compound & symmetry & system & functional & remark & result & experiment \\
\hline
yttrium aluminum indium fluoride (YAlIn$_{2}$F$_{8}$) & P$\bar{1}$ & - & PET-MAD-S 1.6 (machine-learned potential) & doubtful: the cell and its end members may not have kept one structure & E$_{mix}$ (ref. AlInF$_{4}$ and YInF$_{4}$, both C2/c) -1.975 meV atom⁻¹ & - \\
Mg$_{2}$SiGeO$_{6}$ & C2/m & - & DFT (r2SCAN) & - & electron effective mass m* 0.38 m₀ & - \\
infinite-layer SrCuO$_{2}$ & P4/mmm & - & DFT (r2SCAN) & - & bulk resistivity × MFP, basal plane 13.69 10⁻¹⁶ Ω m²; ρλ along the c-axis 2181 10⁻¹⁶ Ω m² & - \\
CuAu-ordered CuGaSe$_{2}$ & - & - & RPA@r²SCAN & - & enthalpy of formation -0.61 eV per atom & CuGaSe2 (I-42d): formation enthalpy = -316.6 kJ/mol \\
aluminum niobium oxide (AlNbO$_{4}$) & P2/c & - & DFT (PBEsol) & - & wavenumber of the lowest-lying optical phonon at the Brillouin zone centre (negative if imaginary) 152.5 1/cm; mean high-frequency relative permittivity 5.051; directionally averaged long-wavelength refractive index 2.247 & - \\
TlInCl2F4 & C2/m & - & DFT (r2SCAN) & - & total (electronic + ionic) dielectric constant 9.1 & - \\
scandium lead titanium oxide (Sc$_{2}$PbTiO$_{6}$) & R3 & +3.6% biaxial strain in the (0001) plane, other dimensions held & DFT (PBEsol) & - & wavenumber of the lowest-lying optical phonon at the Brillouin zone centre (negative if imaginary) 54.30 1/cm; mean high-frequency relative permittivity 6.137; directionally averaged long-wavelength refractive index 2.477; extraordinary minus ordinary refractive index -0.129 & - \\
Sr2MgZn & P4mm & - & hybrid DFT (HSE06) & - & wavenumber of the lowest-lying optical phonon at the Brillouin zone centre (negative if imaginary) 53.39 1/cm & - \\